MoNiB2 (P2_1/m), (010) face, 4.5-Å-thick slab / DFT (PBEsol) / N(E) within ~0.2 eV of E_F: 0.729 states/eV per atom
NiAu3As8 (R-3), Pd_{Au} center, 16.7% Pd-doped / r2SCAN+rVV10 / N(E) within ~0.4 eV of E_F: 0.385 states/eV per atom
HfU3N4 (Pm-3m) / MACE-MPA-0 (machine-learned potential) / atomic volume: 13.8 Å^3/atom
Rb2K2HgP2 (R-3m), As substituting for P, 1 in 8 / DFT (r2SCAN) / a: 5.747 angstrom / c: 28.17 angstrom / mean shortest interatomic distance from the doping site: 2.485 angstrom / per-atom volume change ΔV/V_0: 0.835 %
Mg12PtIn3 (P4/mmm), Vac_{In}× center (site 1 of 2), 32-atom cell, chemical potentials of the pure elements / DFT (PBEsol) / E_f: 1.37 eV
Pb3SSe2 (P2_1/m) / hybrid DFT (HSE06) / a: 7.473 angstrom / b lattice parameter: 4.313 angstrom / c: 10.57 angstrom / density: 7.911 g/cm^3 / average nearest-neighbor distance ⟨d_NN⟩: 3.026 angstrom / angle β between the conventional lattice vectors a and c: 90.00 °
Sr2CaMgCu4P4 (C2/m) / DFT (r2SCAN) / average distance d_avg from Ca to the 12 nearest atoms: 2.963 angstrom / average distance d_avg from Mg to the 12 nearest atoms: 2.932 angstrom
Sc4Au2CuGa (R-3m) / PET-OMat-S (machine-learned potential) / frequency of the lowest Γ-point optical mode (negative values denote imaginary frequencies): 49.68 cm⁻¹
Sc4InSnC2 (P-6m2), (11-20) face, 6.6-Å-thick slab / DFT (r2SCAN) / E_vac − E_F: 2.79 eV
Ba5SrS4O2 (C2/m) / hybrid DFT (HSE06) / average distance d_avg from O to the 6 nearest atoms: 2.910 angstrom / average distance d_avg from S to the 6 nearest atoms: 3.117 angstrom
TiTaCN (R3m), (11-20) face, 7.7-Å-thick slab / optB88-vdW (remark: doubtful) / N(E) within ~0.2 eV of E_F: 0.446 states/eV per atom
Y4RuPt3 (P4/mmm), (110) face, 9.7-Å-thick slab / hybrid DFT (HSE06) (remark: doubtful: it includes the strain energy of another functional's geometry) / E_surf: 1.28 J/m2
Cs2CdGeS3O (P1) / hybrid DFT (HSE06) (remark: doubtful) / hole effective mass (harmonic mean over directions): 2.241 mₑ
Mg2Cd2S3Se (Cmmm), H_{i}× center, 32-atom cell, chemical potentials of the pure elements / DFT (PBEsol) / E_f: 1.01 eV
PdNiGeSi (Pmc2_1) / PET-OMat-S (machine-learned potential) / atomic volume: 14.3 Å^3/atom
Co10Ni5Pt (Immm) / N12 / N(E) within ~0.4 eV of E_F: 1.187 states/eV per atom / spin polarisation of the electronic states near the Fermi level: -66.58 % / highest spin moment of any atom: 1.633 μ_B
HfZrN2O (I4mm), (100) face, 8.0-Å-thick slab / DFT (LDA) (remark: doubtful: it includes the strain energy of another functional's geometry) / E_surf: 1.29 J/m2
Nb2W2Mo (Fmm2), (010) face, 9.0-Å-thick slab / rev-vdW-DF2 / E_vac − E_F: 4.83 eV
GaAl3BAs5 (R3m) / DD-RSH-CAM / theoretical largest gap near E_F: 0.905 eV / theoretical ε(lowest unoccupied) − ε(highest occupied): 0.905 eV
BaMgAu2Zn, (100) film, approx. thickness 9 Å, Cd instead of the outermost Au / HISS / E_vac − E_F: 3.10 eV
V12Mo2SiGe (Fm-3) / LAK (remark: doubtful: it includes the strain energy of another functional's geometry) / enthalpy of formation: -0.16 eV atom⁻¹
LaZnAl (P4/nmm), Y_{La} center, 12.5% Y-doped / hybrid DFT (HSE06) / N(E) within ~0.4 eV of E_F: 0.614 states/eV per atom
RuPt2Ni2Al5 (P4mm), Sn_{Al} center (site 2 of 5), 4% Sn-doped / DFT (r2SCAN) / N(E) within ~0.4 eV of E_F: 0.355 states/eV per atom
Pd4AgSn, (100) film, ~8 Å thick, indexed on the ordered crystal's axes, outermost Pd replaced by Cu / DFT (r2SCAN) / E_vac − E_F: 4.33 eV